First-principles data

Ga12Cu6Ca in No. 166
functional: r²SCAN
Ca-3d N(EF) per eV per Ca atom: 0.17
Cu-3d N(EF) per eV per Cu atom: 0.096
Ga-4s N(EF) per eV per Ga atom: 0.094
Ga-4p N(EF) per eV per Ga atom: 0.24

ordered Zr0.5Ti0.5Fe in No. 225
functional: r²SCAN
Zr-4d N(EF) per eV per Zr atom: 0.50
Ti-3d N(EF) per eV per Ti atom: 0.42
Fe-3d N(EF) per eV per Fe atom: 0.74

ZnCuSr in No. 187
functional: r²SCAN
Sr-4d N(EF) per eV per Sr atom: 0.66
Cu-3d N(EF) per eV per Cu atom: 0.067
Zn-3d N(EF) per eV per Zn atom: 0.005

ordered Zr0.5Ti1.5Co in No. 63
functional: r²SCAN
Zr-4d N(EF) per eV per Zr atom: 0.75
Ti-3d N(EF) per eV per Ti atom: 0.92
Co-3d N(EF) per eV per Co atom: 0.47

SnRhHf in No. 189
functional: r²SCAN
Hf-5d N(EF) per eV per Hf atom: 0.31
Rh-4d N(EF) per eV per Rh atom: 0.21
Sn-5s N(EF) per eV per Sn atom: 0.016
Sn-5p N(EF) per eV per Sn atom: 0.13

Ga2Pt4Sr in No. 136
functional: r²SCAN
Sr-4d N(EF) per eV per Sr atom: 0.27
Pt-5d N(EF) per eV per Pt atom: 0.33
Ga-4s N(EF) per eV per Ga atom: 0.10
Ga-4p N(EF) per eV per Ga atom: 0.27

Al2ZnRh in No. 119
functional: r²SCAN
Rh-4d N(EF) per eV per Rh atom: 0.32
Zn-3d N(EF) per eV per Zn atom: 0.014
Al-3p N(EF) per eV per Al atom: 0.26

InGaRhS4 in Imma
functional: r²SCAN
In-5s N(EF) per eV per In atom: 0.004
In-5p N(EF) per eV per In atom: 0.033
Ga-4s N(EF) per eV per Ga atom: 0.22
Ga-4p N(EF) per eV per Ga atom: 0.13
Rh-4d N(EF) per eV per Rh atom: 0.68
S-3p N(EF) per eV per S atom: 0.14

Al3AuHf4 in No. 25
functional: r²SCAN
Hf-5d N(EF) per eV per Hf atom: 1.03
Au-5d N(EF) per eV per Au atom: 0.14
Al-3p N(EF) per eV per Al atom: 0.22

GaCo2Sr2C in No. 71
functional: r²SCAN
Sr-4d N(EF) per eV per Sr atom: 0.18
Co-3d N(EF) per eV per Co atom: 0.52
Ga-4s N(EF) per eV per Ga atom: 0.018
Ga-4p N(EF) per eV per Ga atom: 0.41
C-2p N(EF) per eV per C atom: 0.24

GaZnNb4 in No. 124
functional: r²SCAN
Nb-4d N(EF) per eV per Nb atom: 0.85
Zn-3d N(EF) per eV per Zn atom: 0.034
Ga-4s N(EF) per eV per Ga atom: 0.013
Ga-4p N(EF) per eV per Ga atom: 0.13

AlFeRu2 in No. 123
functional: r²SCAN
Ru-4d N(EF) per eV per Ru atom: 0.93
Fe-3d N(EF) per eV per Fe atom: 0.47
Al-3p N(EF) per eV per Al atom: 0.10

AlTa in No. 11
functional: r²SCAN
Ta-5d N(EF) per eV per Ta atom: 0.67
Al-3p N(EF) per eV per Al atom: 0.16

ZnLa4Se3 in No. 139
functional: r²SCAN+rVV10
La-5d N(EF) per eV per La atom: 0.65
La-4f N(EF) per eV per La atom: 0.094
Zn-3d N(EF) per eV per Zn atom: 0.011
Se-4p N(EF) per eV per Se atom: 0.045

Ga5Cu2Ca in No. 71
functional: r²SCAN
Ca-3d N(EF) per eV per Ca atom: 0.22
Cu-3d N(EF) per eV per Cu atom: 0.084
Ga-4s N(EF) per eV per Ga atom: 0.071
Ga-4p N(EF) per eV per Ga atom: 0.23

Ac4B4Br5 in C2/m
functional: r²SCAN+rVV10
Ac-6d N(EF) per eV per Ac atom: 0.057
Ac-5f N(EF) per eV per Ac atom: 0.013
B-2p N(EF) per eV per B atom: 0.039
Br-4p N(EF) per eV per Br atom: 0.002

CrMo2V5 in No. 55
functional: r²SCAN
V-3d N(EF) per eV per V atom: 0.71
Mo-4d N(EF) per eV per Mo atom: 0.37
Cr-3d N(EF) per eV per Cr atom: 0.61

SnHg2Cs2Br4 in No. 139
functional: r²SCAN+rVV10
Hg-5d N(EF) per eV per Hg atom: 0.002
Sn-5s N(EF) per eV per Sn atom: 0.022
Sn-5p N(EF) per eV per Sn atom: 0.11
Br-4p N(EF) per eV per Br atom: 0.009

Pd3Mg5 in No. 189
functional: r²SCAN
Pd-4d N(EF) per eV per Pd atom: 0.13

Fe5Ti6 in No. 71
functional: r²SCAN
Ti-3d N(EF) per eV per Ti atom: 0.33
Fe-3d N(EF) per eV per Fe atom: 0.25

Sn2PdLa6 in No. 189
functional: r²SCAN
La-5d N(EF) per eV per La atom: 0.97
La-4f N(EF) per eV per La atom: 0.095
Pd-4d N(EF) per eV per Pd atom: 0.13
Sn-5s N(EF) per eV per Sn atom: 0.018
Sn-5p N(EF) per eV per Sn atom: 0.26

Ir2RhHf in No. 123
functional: r²SCAN
Hf-5d N(EF) per eV per Hf atom: 0.34
Rh-4d N(EF) per eV per Rh atom: 0.60
Ir-5d N(EF) per eV per Ir atom: 0.69

NiAuSe2 in P63/mmc
functional: r²SCAN
Ni-3d N(EF) per eV per Ni atom: 0.29
Au-5d N(EF) per eV per Au atom: 0.070
Se-4p N(EF) per eV per Se atom: 0.36

TiRhPdIn in I-4m2
functional: r²SCAN
Ti-3d N(EF) per eV per Ti atom: 0.46
Rh-4d N(EF) per eV per Rh atom: 0.18
Pd-4d N(EF) per eV per Pd atom: 0.13
In-5s N(EF) per eV per In atom: 0.004
In-5p N(EF) per eV per In atom: 0.16

Al4Sr10Si6O in No. 71
functional: r²SCAN
Sr-4d N(EF) per eV per Sr atom: 0.13
Al-3p N(EF) per eV per Al atom: 0.19
Si-3p N(EF) per eV per Si atom: 0.19
O-2p N(EF) per eV per O atom: 0.008

AlGa3Rh2Sc2 in No. 8
functional: r²SCAN
Sc-3d N(EF) per eV per Sc atom: 0.90
Rh-4d N(EF) per eV per Rh atom: 0.45
Ga-4s N(EF) per eV per Ga atom: 0.040
Ga-4p N(EF) per eV per Ga atom: 0.40
Al-3p N(EF) per eV per Al atom: 0.39

MgV8O20 in Pm
functional: r²SCAN+U+rVV10
V-3d N(EF) per eV per V atom: 0.46
O-2p N(EF) per eV per O atom: 0.028

Rh3Fe5 in No. 65
functional: r²SCAN
Fe-3d N(EF) per eV per Fe atom: 0.29
Rh-4d N(EF) per eV per Rh atom: 0.11

Y2Cu7Al3 in P2/m
functional: r²SCAN
Y-4d N(EF) per eV per Y atom: 0.79
Cu-3d N(EF) per eV per Cu atom: 0.11
Al-3p N(EF) per eV per Al atom: 0.45

Zn6NiSr2 in No. 164
functional: r²SCAN
Sr-4d N(EF) per eV per Sr atom: 0.70
Ni-3d N(EF) per eV per Ni atom: 0.49
Zn-3d N(EF) per eV per Zn atom: 0.007

Ga3Pt4Sr2Ge in No. 115
functional: r²SCAN
Sr-4d N(EF) per eV per Sr atom: 0.38
Pt-5d N(EF) per eV per Pt atom: 0.33
Ga-4s N(EF) per eV per Ga atom: 0.081
Ga-4p N(EF) per eV per Ga atom: 0.39
Ge-4s N(EF) per eV per Ge atom: 0.032
Ge-4p N(EF) per eV per Ge atom: 0.58

Mn5Si in No. 65
functional: r²SCAN
Mn-3d N(EF) per eV per Mn atom: 0.47
Si-3p N(EF) per eV per Si atom: 0.24